Q: What does B2GP-PLYP-D3(BJ)//ωB97X-D3(BJ) give for the gas-phase dissociative ionization e⁻ + ZrH(iPr)3 → ZrH(iPr)2 + iPr⁺ + 2 e⁻ (remark: not checked against measurements)?
A: The minimum energy thermochemically required for the reaction at 0 K is 10.15 eV.

Task: estimate the PBE0-D3(BJ)//ωB97X-D3(BJ) result for the gas-phase dissociative electron attachment e⁻ + ScCl3(py) → ScCl2(py)⁻ + Cl (py: pyridine) (remark: not checked against measurements; a ground state's spin is unsure).
Answer: minimum energy thermochemically required for the reaction at 0 K 3.84 eV

Q: What does ωB97M-V//ωB97X-D3(BJ) give for the gas-phase ion-pair formation e⁻ + CoCp(CO)(SMe2) → CoCp(CO)⁻ + Me2S⁺ + e⁻ (remark: not checked against measurements; the double hybrid and the other functionals disagree; a ground state's spin is unsure; spin-contaminated)?
A: The minimum energy thermochemically required for the reaction at 0 K is 8.33 eV.

Task: estimate the ωB97M-V//ωB97X-D3(BJ) result for the gas-phase dissociative electron attachment e⁻ + Sb(NHMe)3 → Sb(NHMe)2 + NHMe⁻ (remark: not checked against measurements).
Answer: minimum energy thermochemically required for the reaction at 0 K 2.21 eV

Q: What does PBE0-D3(BJ)//ωB97X-D3(BJ) give for the gas-phase dissociative electron attachment e⁻ + YH(OiPr)2 → YH(OiPr)⁻ + OiPr (remark: not checked against measurements)?
A: The minimum energy thermochemically required for the reaction at 0 K is 4.06 eV.

Q: What does ωB97M-V//ωB97X-D3(BJ) give for the gas-phase dissociative electron attachment e⁻ + TiCl3(hmds) → TiCl2(hmds) + Cl⁻ (hmds: bis(trimethylsilyl)amido) (remark: not checked against measurements)?
A: The minimum energy thermochemically required for the reaction at 0 K is 0.17 eV.

Task: estimate the ωB97M-V//ωB97X-D3(BJ) result for the gas-phase ion-pair formation e⁻ + CrCp(CO)2(NO) → Cr(CO)2(NO)⁺ + Cp⁻ + e⁻ (remark: not checked against measurements; far from the other functionals; the double hybrid and the other functionals disagree; a ground state's spin is unsure; spin-contaminated).
Answer: minimum energy thermochemically required for the reaction at 0 K 9.11 eV

Q: What does ωB97M-V//ωB97X-D3(BJ) give for the gas-phase dissociative electron attachment e⁻ + Hf(OMe)4(NMe3) → Hf(OMe)3(NMe3)⁻ + OCH3 (remark: not checked against measurements)?
A: The minimum energy thermochemically required for the reaction at 0 K is 5.32 eV.

Task: estimate the B2GP-PLYP-D3(BJ)//ωB97X-D3(BJ) result for the gas-phase ion-pair formation e⁻ + Ge(dmae)2 → Ge(dmae)⁺ + dmae⁻ + e⁻ (dmae: 2-dimethylaminoethoxo) (remark: not checked against measurements).
Answer: minimum energy thermochemically required for the reaction at 0 K 7.66 eV

Task: estimate the CCSD(T)//ωB97X-D3(BJ) result for the gas-phase dissociative electron attachment e⁻ + ZrCl2(NEtMe) → ZrCl2⁻ + NEtMe (remark: not checked against measurements).
Answer: minimum energy thermochemically required for the reaction at 0 K 2.68 eV

Task: estimate the PBE0-D3(BJ)//ωB97X-D3(BJ) result for the gas-phase dissociative electron attachment e⁻ + GaMe3(py) → GaMe2(py)⁻ + CH3 (py: pyridine) (remark: not checked against measurements; a ground state's spin is unsure).
Answer: minimum energy thermochemically required for the reaction at 0 K 2.46 eV

Q: What does PBE0-D3(BJ)//ωB97X-D3(BJ) give for the gas-phase ion-pair formation e⁻ + SeCl(NMe2) → SeCl⁻ + NMe2⁺ (rearranged) + e⁻ (remark: not checked against measurements)?
A: The minimum energy thermochemically required for the reaction at 0 K is 5.82 eV.

Task: estimate the CCSD(T)//ωB97X-D3(BJ) result for the gas-phase dissociative electron attachment e⁻ + PhCF3 → C7H4F3 (SMILES FC(F)(F)c1[c]cccc1) + H⁻ (parent molecule: trifluoromethylbenzene) (remark: not checked against measurements).
Answer: minimum energy thermochemically required for the reaction at 0 K 4.14 eV

Task: estimate the r2SCAN-D4//ωB97X-D3(BJ) result for e⁻ + PdF(hexafluoroacetylacetonate) → PdF + rearranged hexafluoroacetylacetonate⁺ + 2 e⁻ in the gas phase (hfac: hexafluoroacetylacetonato) (remark: not checked against measurements).
Answer: minimum energy thermochemically required for the reaction at 0 K 13.35 eV

Task: estimate the B2GP-PLYP-D3(BJ)//ωB97X-D3(BJ) result for the gas-phase dissociative electron attachment e⁻ + Pt(CO)2(NMe3) → Pt(CO)2⁻ + NMe3 (remark: not checked against measurements).
Answer: minimum energy thermochemically required for the reaction at 0 K -0.11 eV

Q: What does r2SCAN-D4//ωB97X-D3(BJ) give for the gas-phase dissociative ionization e⁻ + GaMe2(NMe2) → GaMe2 + NMe2⁺ (rearranged) + 2 e⁻ (remark: not checked against measurements)?
A: The minimum energy thermochemically required for the reaction at 0 K is 9.17 eV.